Calculated properties

Hf2Rh3Cd (P-3m1) was studied in r²SCAN, where its magnetization M equals 0.00 μB/atom.
Ni3Zn4 (P63/m) was studied in r²SCAN, where its formation energy from the elements equals -0.17 eV/atom.
1T-chromium diselenide was studied in vdW-DF-cx, where its magnetization M equals 0.00 μB/atom.
Within an optimally tuned hybrid (PBE-based, with a spin-orbit correction), SrZrO3 (Pnma) is found to have a calculated lowest direct band gap minus fundamental band gap from the optimally tuned hybrid of 0.03 eV.
A titanium dopant on a silicon site (TiSi) in BeSiAsP (Cc) was studied in the study of a defect (r2SCAN, against HSE06's band edges), where its E_form (mid-gap Fermi level, growth conditions favoring the defect) equals 1.86 eV.
Within r²SCAN, a (100)-oriented surface of calcium peroxide (CaO2) (Pa-3) is found to have a surface energy of 0.73 J/m^2.
the (100) BaGaAlTe4 surface (P4/nbm) was studied in r²SCAN (remark: on (100), next to Ga and Te), where its dissociative chemisorption energy of H2 with fragments on neighbouring sites at the r²SCAN level equals 0.94 eV.
Ca2Zr3O8 (C2/m) was studied in r²SCAN, where its atomic volume equals 14.3 Å³ per atom.
Na2Pb2S3 (P-3m1) was studied in r2SCAN+rVV10, where its ρ_calc equals 5.33 g cm⁻³, its energy above the lowest-energy combination of other phases equals 111 meV/atom and its cohesive energy equals 3.34 eV/atom.
Within r²SCAN, MgPd14Pt (P4/mmm) is found to have a ρ_calc of 11.81 g cm⁻³, an energy above the lowest-energy combination of other phases of 9 meV/atom, a cohesive energy of 4.18 eV/atom and a N(EF) of 1.21 per eV per atom.
the (105) SrIr2Ge2 surface (I4/mmm) was studied in r²SCAN, where its E_vac − EF equals 3.34 eV.
Within r²SCAN, Re3Ni7 (C2/m) is found to have a magnetization M of 0.00 μB/atom.
Within r2SCAN+rVV10, CrNb3Se10 (Cm) is found to have a formation energy from the elements of -0.80 eV/atom.
Within r²SCAN, the (113) Ni12Pt3Al surface (P4/mmm) is found to have a surface energy of 2.05 J/m^2.
Nb2VC3 (C2/m) was studied in r²SCAN, where its largest site-resolved magnetic moment equals 0.58 μB, its saturation magnetization equals 0.00 T, its abs(P(EF)) equals 0.00 % and its energy of the lowest non-ferromagnetic order relative to the ferromagnetic state equals -9 meV per magnetic atom.
AgPtO2 (P2/m) was studied in HSE, where its calculated bandgap equals 1.66 eV.